tetragonal Ba2PbSnH8 (P4mm)
functional: PET-MAD-S 1.6+D3(BJ) (machine-learned potential)
volume: 15.3 Å³/atom

monoclinic TiPt2PdSi4 (Pm)
functional: LDA
volume: 14.7 Å³/atom

tetragonal Pb2NbZrO6 (P4/mmm)
functional: PBEsol
volume: 13.6 Å³/atom

hexagonal TaNbN2 (P-6), -4.5% uniaxial strain along [0001]
functional: PET-OMAD-S (machine-learned potential)
volume: 11.0 Å³/atom

SnCd3Se2Te2 (P4mm), -0.8% uniaxial strain along [110]
functional: rev-vdW-DF2
volume: 26.5 Å³/atom

monoclinic SnCSi2O8 (C2), -1.5% biaxial strain in the (010) plane
functional: CHGNet 0.3.0 (machine-learned potential)
volume: 12.5 Å³/atom

rhombohedral CsLiNb2Se6 (R32)
functional: PBE
volume: 25.4 Å³/atom

rhombohedral GaAlSb2 (R3m)
functional: PET-MAD-S 1.6 (machine-learned potential)
volume: 29.2 Å³/atom